Compound, Space group, Case, Theory, Remark, Result, experiment
RaInO₆I, No. 149, -, DFT-PBEsol, -, K_0 81 GPa, -
Cs3RbCu2AsP, Pm, -, vdW-DF3-opt1, -, volume per atom 31 Å3/atom, -
LiFeF6, R-3, on the lattice of LiOsF6, hybrid DFT (HSE06), doubtful: two programs disagree under PBEsol, maximum local spin moment 2.595 μB, -
Li₂MgSnS₄, No. 10, -, HISS, -, volume per atom 18 Å3/atom, -
half-Heusler TiPtGe, No. 216, +2% uniaxial strain along [111], PBEsol on HSE06 bands with spin–orbit coupling, -, isotropically averaged hole mobility (T = 300 K) 104.8 cm² V⁻¹ s⁻¹; hole mobility parallel to the applied stress at 300 K 55.23 cm² V⁻¹ s⁻¹; mean hole mobility transverse to the applied stress at 300 K 129.6 cm² V⁻¹ s⁻¹, -
ordered InAs₀.₅Sb₀.₅, No. 129, -, DFT (LDA), -, N(E) within ~0.2 eV of E_F 0.390 states/eV per atom, -
ordered Mg₀.₇₅Hg₀.₂₅S₀.₇₅Te₀.₂₅, No. 25, -, GW (G₀W₀@HSE06), -, computed E_g (direct) 2.289 eV, -
half-Heusler NbIrGe, No. 216, -, TM, -, m_e* 0.24 m_0, -
TaMo5, Cmmm, +2% biaxial strain in the (001) plane, AM05, -, N(E) within ~0.2 eV of E_F 0.520 states/eV per atom, -
SrCa2Mg6Sb6, P-31m, -, DFT-PBEsol, -, formation energy from the elements -0.7 eV per atom, -
Ba2Sr2In3GaAl4, I4mm, -, r2SCAN+D3(BJ)+SOC, doubtful: it includes the strain energy of another functional's geometry, mixing energy relative to BaSrGa₂Al₂ and BaSrIn₂Al₂ in the P4mm structure 7.543 meV atom⁻¹, -
LaHfAs, P4/nmm, -, hybrid DFT (HSE06), -, volume per atom 24 Å3/atom, -
WC-type ZrSe, -, -, PET-OMat-S (machine-learned potential), -, minimum optical phonon frequency ω_min at the Γ point (imaginary modes negative) 227.0 cm^-1, -
In₆GaP₄As₃, No. 160, -, DFT (r2SCAN), without LO-TO splitting, maximum zone-center phonon frequency (no LO-TO splitting) 333 cm^-1, -
ZnI₂, No. 164, -, r2SCAN+D3(BJ), without LO-TO splitting, maximum zone-center phonon frequency (no LO-TO splitting) 161 cm^-1, -
TiWRu₂, No. 63, -, PET-OMat-S (machine-learned potential), -, volume per atom 15 Å3/atom, -
Li₂CdSiSe₃Te, No. 8, -, DFT-PBEsol, -, volume per atom 25 Å3/atom, -
Bi₃SbS₃Te₃, No. 6, "-2.4% uniaxial strain along [010], other dimensions held", ωB97X, -, computed E_g (direct) 4.758 eV, -
TaMoSi₂P₂, No. 99, -, DFT-PBEsol, -, ρ 7.599 g/cc; average nearest-neighbor distance 2.517 Å; a-axis length 3.381 Å; unit-cell parameter c 7.553 Å; mean Mo-site bond distance (CN = 9) 2.579 Å, -
TaNO, No. 12, "-4.5% uniaxial strain along [001], other dimensions held", DFT-PBEsol, -, E_strain 38.78 meV atom⁻¹; uniaxial normal stress (compression negative) -21.32 GPa, -
Ge₃Si₁₁, No. 160, +2.4% uniaxial strain along [1-100], DFT-PBEsol, -, E_strain 5.538 meV atom⁻¹; uniaxial normal stress (compression negative) 3.597 GPa, -
Ba3BeN2O, P4/mmm, -, DFT (r2SCAN), without LO-TO splitting, maximum zone-center phonon frequency (no LO-TO splitting) 1197 cm^-1, -
Nb5Zn, P-62m, on the lattice of Zr5Zn, DFT-PBEsol, -, average nearest-neighbor distance 3.062 Å; mean Nb-site bond distance (CN = 12) 3.091 Å, -
Ti₃Cu₃SiGe₂, No. 189, -, PET-OMat-S (machine-learned potential), -, elastic constant C44 101.0 GPa; isotropic Poisson ratio (VRH) 0.282; longitudinal wave velocity of the polycrystalline aggregate 5.827 km/s; aggregate shear-wave velocity V_S 3.212 km/s; Debye temperature derived from elastic moduli 438.4 K, -
GaN, R3m, -1.6% biaxial strain in the (0001) plane, DFT (LDA), -, computed VBM–CBM gap 1.9 eV, unstrained GaN (P63mc): band gap = 3.39 eV (300 K)
Zr₂TiTe₆, No. 148, -, DFT (LDA), -, N(E) within ~0.2 eV of E_F 0.448 states/eV per atom, -
MgSnBr6, R-3, +3% biaxial strain in the (0001) plane, DFT-PBEsol, doubtful, mean electronic dielectric constant ε_∞ 5.164; static refractive index n(0) averaged over directions 2.272, -
YScNi₂Al₄, No. 38, -, DFT (r2SCAN), -, λ_ep 0.304; mean free path l_e of conduction electrons at 300 K 8.899 nm, -
CdHgS2, R3m, -, DFT (LDA), -, volume per atom 24 Å3/atom, -
SrPdF6, Fm-3m, on the lattice of CaPdF6, GW (G₀W₀@r2SCAN), -, computed VBM–CBM gap 6.8 eV, -
ScGaB2N4, Cmmm, -, DFT-PBEsol, -, formation energy from the elements 0.2 eV per atom, -
Zr6PtSb2, P-62m, +3.6% biaxial strain in the (11-20) plane, SevenNet-l3i5 (machine-learned potential), -, minimum optical phonon frequency ω_min at the Γ point (imaginary modes negative) 51.12 cm^-1, -